Computed values

compound & space group & system & method & remark & result & measured \\
\hline
Sn5Ge9 & Cm & neutral Ge-on-Sn antisite (site 5 of 5), 42-atom cell & SG4 & - & density of states within about 0.4 eV of the Fermi level 0.084 states/eV per atom & - \\
chromium selenide bromide & No. 156 & - & r2SCAN+rVV10 & - & elastic constant C33 30.30 GPa; elastic constant C44 7.93 GPa; largest spin moment on one atom 3.074 μB; orbital moment of the most magnetic element 0.005 μB; Poisson's ratio (Hill average) 0.251 & - \\
AcZn₂VN₄(100) slab & No. 121 & t_film = 13.4 Å & HSE06 & - & ionization potential 5.62 eV & - \\
In₂Ga₃P₂Sb₃(010) slab & No. 8 & t_film = 8.5 Å & PBEsol+D3(BJ) & - & electron affinity 3.82 eV & - \\
GaB₂P₃(100) slab & No. 44 & t_film = 6.7 Å & r2SCAN & - & electron affinity 4.84 eV & - \\
Ca4Zn2N2BiSb & I4/mmm & - & r2SCAN & - & density of states within about 0.4 eV of the Fermi level 0.113 states/eV per atom; energy of mixing from Ca2ZnNSb and Ca2ZnNBi in the P4/mmm structure 0.647 meV/atom & - \\
Mn₅FeCo₄(110) slab & No. 123 & t_film = 4.0 Å & PBEsol+SOC & - & magnetic moment 2.93 μB/atom & - \\
Al2Ga2N3P & Pm & - & mBJ & - & hole mass (harmonic mean over directions) 0.487 m_e & - \\
Ti₂NbSi₆ & No. 21 & point defect Va_Si⁰ (14-fold site), 36-site supercell, all Δμ = 0 relative to the elemental phases & HSE06 & doubtful: it includes the strain energy of another functional's geometry & formation energy 3.12 eV & - \\
FePd₇ & No. 225 & point defect Va_Fe⁰, supercell size: 32 atoms & HSE12s & - & density of states within about 0.4 eV of the Fermi level 0.447 states/eV per atom; spin polarisation near the Fermi level -68.83 %; net spin moment of the cell 22.3 μB; largest spin moment on one atom 4.058 μB & - \\
Ag₈SF₆ & No. 148 & point defect O_F, 1 of 12 replaced & r2SCAN & - & lattice constant c 9.550 Å; mean distance from the doped site to its 4 nearest neighbours 2.214 Å; change in volume per atom -2.915 % & - \\
Sc₄FeGa & No. 15 & - & r2SCAN & - & density of states within about 0.4 eV of the Fermi level 0.898 states/eV per atom & - \\
AlBNP & No. 160 & - & HSE06+D3(BJ) & - & calculated widest gap near the Fermi level 1.555 eV; calculated gap between filled and empty levels 1.555 eV & - \\
CaY2Se4 & P2/m & I substituting for Se (5-fold site), 1 in 16 & MACE-MPA-0 (machine-learned potential) & - & substitution energy 1.08 eV & - \\
K2RuBr6 & C2/m & - & PBEsol & - & density of states within about 0.2 eV of the Fermi level 0.565 states/eV per atom; spin polarisation near the Fermi level -99.18 %; largest spin moment on one atom 1.323 μB & - \\
NbMn₂S₆ & - & point defect As_S (next to 1 Mn and 2 Nb) in a sheet, 1 of 18 replaced & HSE06 & - & density of states within about 0.4 eV of the Fermi level 0.060 states/eV per atom; spin polarisation near the Fermi level 70.96 %; largest spin moment on one atom 3.874 μB & - \\
HfZr₂PdNiCuAl₃ & No. 6 & - & rVV10 & doubtful: it includes the strain energy of another functional's geometry & energy of mixing from Zr3PdNiCuAl3 and Hf3PdNiCuAl3 in the P-6 structure -0.649 meV/atom & - \\
Na₂AuSn₃ & No. 194 & - & r2SCAN & - & formation energy -0.31 eV/atom & - \\
SrMgGa₄(112̄0) slab & No. 191 & t_film = 9.1 Å & PBEsol & doubtful & density of states within about 0.2 eV of the Fermi level 0.442 states/eV per atom & - \\
Rb₄ZrTiSb₄ & No. 23 & - & HSE06 & - & calculated band gap 0.74 eV & - \\
HfVS₂Te₂ & No. 10 & two-dimensional (2D) nanosheet, 1 layer thick & LDA & - & magnetic moment 0.18 μB/atom & - \\
LaTaN2O & Pmc21 & C substituting for N (4-fold site), 1 in 16 & evGW0@r2SCAN & doubtful & calculated widest gap near the Fermi level 0.747 eV & undoped LaTaN2O (perovskite): optical gap 2.0 eV (powder, 298 K, diffuse reflectance onset) \\
Zn3SSe2 & Cc & (010) surface, 17.6 Å film & HSE06 & - & calculated smallest direct gap 2.805 eV & - \\
TiNi₃Al₆ & No. 38 & - & PBEsol & doubtful: the cell and its end members may not have kept one structure & energy of mixing from Ti2Al3 and Ni2Al3 in the I4/mmm structure 55.91 meV/atom & - \\
scheelite-type barium molybdate(VI) & No. 88 & point defect Ga_Mo, with 25% gallium & HSE06 & - & lattice constant a 5.642 Å; lattice constant c 12.87 Å; mean distance from the doped site to its 4 nearest neighbours 1.839 Å; change in volume per atom 1.228 % & - \\
Zr₅Ru & No. 12 & - & TM & doubtful: it includes the strain energy of another functional's geometry & formation energy -0.18 eV/atom & - \\
BaCuSn & No. 12 & - & HSE06 & - & density of states within about 0.2 eV of the Fermi level 0.495 states/eV per atom & - \\
alpha-Sr₂CrO₄(001) slab & - & t_film = 18.8 Å & LDA & - & density of states within about 0.2 eV of the Fermi level 0.401 states/eV per atom; spin polarisation near the Fermi level 87.15 %; largest spin moment on one atom 1.596 μB & - \\
ZnHfN2 & P3m1 & (11-20) surface, 9.7 Å film & vdW-DF2 & doubtful: it includes the strain energy of another functional's geometry & surface energy 1.50 J/m2 & - \\
TaNb₂VC₂(112̄0) slab & No. 156 & t_film = 9.2 Å & HISS+SOC & doubtful: it includes the strain energy of another functional's geometry & surface energy 3.57 J/m2 & - \\
Ge₂BiInTe₅ & No. 156 & - & rMGGAC & - & density of states within about 0.4 eV of the Fermi level 0.240 states/eV per atom & - \\
CoAg & P3m1 & (11-20) surface, 6.7 Å film & HSE06 & - & calculated band gap 0.00 eV & - \\